Computed values

Within B2GP-PLYP-D3(BJ)//ωB97X-D3(BJ), the ionizing electron–Si(SiH₃)F₂ collision producing SiF₂ + SiH₃⁺ + 2e in the gas phase (remark: not checked against measurements) is found to have a thermochemical threshold at 0 K of 9.25 eV.
the gas-phase dissociative ionization e⁻ + Si(NMe2)3(OiPr) → Si(NMe2)2(OiPr) + NMe2⁺ + 2 e⁻ was studied in ωB97M-V//ωB97X-D3(BJ) (remark: not checked against measurements; a ground state's spin is unsure; the ion is taken intact, though it has a lower isomer), where its thermochemical threshold at 0 K equals 13.21 eV.
the electron-induced loss of a singly charged bromine cation from gas-phase RuOBr leaving neutral RuO and 2 free electrons was studied in B2GP-PLYP-D3(BJ)//ωB97X-D3(BJ) (remark: not checked against measurements; a ground state's spin is unsure), where its thermochemical threshold at 0 K equals 14.77 eV.
the gas-phase dissociative ionization e⁻ + InMe(NCO) → In(NCO) + CH3⁺ + 2 e⁻ was studied in ωB97M-V//ωB97X-D3(BJ) (remark: not checked against measurements), where its thermochemical threshold at 0 K equals 10.39 eV.
the gas-phase dissociative electron attachment e⁻ + SiBr3I → SiBr2I⁻ + Br was studied in PBE0-D3(BJ)//ωB97X-D3(BJ) (remark: not checked against measurements), where its thermochemical threshold at 0 K equals 0.58 eV.
the gas-phase dissociative ionization e⁻ + SiH2(NH2) → SiH2⁺ + NH2 + 2 e⁻ was studied in CCSD(T)//ωB97X-D3(BJ) (remark: not checked against measurements), where its thermochemical threshold at 0 K equals 12.51 eV.
the ionizing electron–CF₃CH₂CH₃ collision producing CF₃CH₂ + CH₃⁺ + 2e in the gas phase (parent molecule: 1,1,1-trifluoropropane) was studied in PBE0-D3(BJ)//ωB97X-D3(BJ), where its thermochemical threshold at 0 K equals 13.87 eV.
the gas-phase electron-impact dissociative ionization e + AsH₂(NH₂) → AsH(NH₂)⁺ + H + 2e was studied in r2SCAN-D4//ωB97X-D3(BJ) (remark: not checked against measurements), where its thermochemical threshold at 0 K equals 10.30 eV.
Within r2SCAN-D4//ωB97X-D3(BJ), the gas-phase dissociative electron attachment e⁻ + HfCp2F → HfCp2⁻ + F (remark: not checked against measurements) is found to have a thermochemical threshold at 0 K of 6.46 eV.
Within B2GP-PLYP-D3(BJ)//ωB97X-D3(BJ), the gas-phase ion-pair formation e⁻ + CH3CF=CH2 → CH2=CF⁻ + CH3⁺ + e⁻ (parent molecule: 2-fluoropropene) (remark: not checked against measurements) is found to have a thermochemical threshold at 0 K of 12.80 eV.
Within PBE0-D3(BJ)//ωB97X-D3(BJ), the gas-phase dissociative ionization e⁻ + 2-C5F8 → C2F5 + CF3CC⁺ (rearranged) + 2 e⁻ (parent molecule: octafluoro-2-pentyne) is found to have a thermochemical threshold at 0 K of 15.13 eV.
Within r2SCAN-D4//ωB97X-D3(BJ), the ionizing electron–SiCl(NH₂) collision producing SiCl + NH₂⁺ + 2e in the gas phase (remark: not checked against measurements) is found to have a thermochemical threshold at 0 K of 15.40 eV.
the gas-phase dissociative ionization e⁻ + ZnMe2(NHMe2) → ZnMe(NHMe2) + CH3⁺ + 2 e⁻ was studied in ωB97M-V//ωB97X-D3(BJ) (remark: not checked against measurements), where its thermochemical threshold at 0 K equals 12.94 eV.
Within r2SCAN-D4//ωB97X-D3(BJ), the gas-phase ion-pair formation e⁻ + (SiMeCl2)2 → CH3SiCl2SiCl2CH2⁺ (rearranged) + H⁻ + e⁻ (parent molecule: 1,1,2,2-tetrachloro-1,2-dimethyldisilane) (remark: not checked against measurements) is found to have a thermochemical threshold at 0 K of 9.37 eV.
the dissociative attachment of a free electron to SiCl₂Br₂ (gas phase, products SiCl₂Br⁻ and Br) was studied in ωB97M-V//ωB97X-D3(BJ) (remark: not checked against measurements), where its thermochemical threshold at 0 K equals 0.76 eV.
the dissociative attachment of a free electron to AsO₂I (gas phase, products AsOI⁻ and O) was studied in B2GP-PLYP-D3(BJ)//ωB97X-D3(BJ) (remark: not checked against measurements), where its thermochemical threshold at 0 K equals 1.05 eV.
Within PBE0-D3(BJ)//ωB97X-D3(BJ), the gas-phase dissociative ionization e⁻ + Ta(O)Me3 → TaMe3 + O⁺ + 2 e⁻ (remark: not checked against measurements; a ground state's spin is unsure) is found to have a thermochemical threshold at 0 K of 22.35 eV.
the gas-phase dissociative electron attachment e⁻ + Ru(CO)3(CNMe) → Ru(CO)2(CNMe)⁻ + CO (CNMe: methyl isocyanide) was studied in ωB97M-V//ωB97X-D3(BJ) (remark: not checked against measurements), where its thermochemical threshold at 0 K equals 0.66 eV.
the gas-phase dissociative ionization e⁻ + CH2=C=O → CO + CH2⁺ + 2 e⁻ (parent molecule: ketene) was studied in ωB97M-V//ωB97X-D3(BJ), where its thermochemical threshold at 0 K equals 13.68 eV.
Within B2GP-PLYP-D3(BJ)//ωB97X-D3(BJ), the gas-phase dissociative electron attachment e⁻ + InH(OMe)2 → In(OMe)2 + H⁻ (remark: not checked against measurements) is found to have a thermochemical threshold at 0 K of 2.26 eV.
the gas-phase dissociative electron attachment e⁻ + SiHFBr → SiHF⁻ + Br was studied in B2GP-PLYP-D3(BJ)//ωB97X-D3(BJ) (remark: not checked against measurements), where its thermochemical threshold at 0 K equals 2.03 eV.
the gas-phase ion-pair formation e⁻ + HfCp2(OMe) → HfCp(OMe)⁺ + Cp⁻ + e⁻ was studied in B2GP-PLYP-D3(BJ)//ωB97X-D3(BJ) (remark: not checked against measurements), where its thermochemical threshold at 0 K equals 8.52 eV.
the ionizing electron–TiF(NH₂) collision producing TiF + NH₂⁺ + 2e in the gas phase was studied in ωB97M-V//ωB97X-D3(BJ) (remark: not checked against measurements), where its thermochemical threshold at 0 K equals 15.11 eV.
Within CCSD(T)//ωB97X-D3(BJ), S⁺ production in the gas phase through e⁻ + SO → S⁺ + O + 2e⁻ (remark: not checked against measurements) is found to have a thermochemical threshold at 0 K of 15.49 eV.
the gas-phase dissociative electron attachment e⁻ + RuEt(CO)2 → RuEt(CO)⁻ + CO was studied in r2SCAN-D4//ωB97X-D3(BJ) (remark: not checked against measurements; a ground state's spin is unsure), where its thermochemical threshold at 0 K equals 1.21 eV.
the gas-phase dissociative ionization e⁻ + Ta(O)H2 → TaH2 + O⁺ + 2 e⁻ was studied in ωB97M-V//ωB97X-D3(BJ) (remark: not checked against measurements; a ground state's spin is unsure), where its thermochemical threshold at 0 K equals 22.19 eV.
Within r2SCAN-D4//ωB97X-D3(BJ), the gas-phase ion-pair formation e⁻ + WHCl5 → WCl5⁺ + H⁻ + e⁻ (remark: not checked against measurements) is found to have a thermochemical threshold at 0 K of 9.09 eV.
Within r2SCAN-D4//ωB97X-D3(BJ), the gas-phase dissociative ionization e⁻ + Zn(allyl)Me → Zn(allyl)⁺ + CH3 + 2 e⁻ (remark: not checked against measurements) is found to have a thermochemical threshold at 0 K of 9.83 eV.
dissociative electron attachment to gas-phase ZnH(NiPr₂) producing ZnH⁻ and NiPr₂ was studied in ωB97M-V//ωB97X-D3(BJ) (remark: not checked against measurements), where its thermochemical threshold at 0 K equals 2.27 eV.
Within r2SCAN-D4//ωB97X-D3(BJ), H⁻ production by DEA to gas-phase AlH(CF₃) with Al(CF₃) as the neutral fragment (remark: not checked against measurements) is found to have a thermochemical threshold at 0 K of 1.45 eV.
the gas-phase electron-impact dissociative ionization e + GaH₂Br → GaHBr⁺ + H + 2e was studied in ωB97M-V//ωB97X-D3(BJ) (remark: not checked against measurements), where its thermochemical threshold at 0 K equals 10.65 eV.
Within ωB97M-V//ωB97X-D3(BJ), the gas-phase dissociative ionization e⁻ + GaCl2(OSiMe3) → GaCl(OSiMe3)⁺ (rearranged) + Cl + 2 e⁻ (remark: not checked against measurements) is found to have a thermochemical threshold at 0 K of 10.21 eV.